Calculated properties

Task: estimate the rev-vdW-DF2 result for the (010) surface of Sr2PdAuIn4 (Amm2) (9.1 Å film).
Answer: theoretical energy band gap 0.00 eV

Q: What does HISS give for a substitutional Mo impurity at the vanadium site (15-fold site) in Cr₇V₆ (R3̄m, no. 166) (site fraction 1/24)?
A: The N(E) within ~0.4 eV of E_F is 0.526 states/eV per atom.

Q: What does r2SCAN+SOC give for GeLaZn₃ (Fmm2, no. 42)?
A: The cell volume per atom is 19.3 Å³ per atom.

Task: estimate the HSEsol result for a (010)-oriented Nb₅PdRu₆ surface (Immm, no. 71) (10.1 Å thin film).
Answer: N(E) within ~0.2 eV of E_F 0.412 states/eV per atom